DFT results

* TiSiO4 (Cmmm, no. 65), with the lattice vectors of SnSiO4: DFT-HSE06 calculated band gap 2.46 eV
* Pt3PdGeSi3 (Pm, no. 6), +2% [010] uniaxial strain: DFT-PBE calculated band gap 0.00 eV
* intermetallic Cs3Bi (Fm-3m, no. 225), with the lattice vectors of Cs3Sb: mBJ calculated band gap 1.26 eV; vs experiment: unstrained Cs3Bi (β, Fm-3m): band gap = 0.55 eV
* hawleyite (CdS), -0.5% equibiaxial strain in (110): GW (G₀W₀@PBE) calculated band gap 1.93 eV; vs experiment: unstrained CdS (sphalerite, F-43m): band gap = 2.42 eV (298 K)